[r²SCAN, harmonic] RbSc3Hf2N6 [P-3m1], element: Rb: root-mean-square displacement of Rb along one axis at 298 K by r2SCAN = 0.09 Å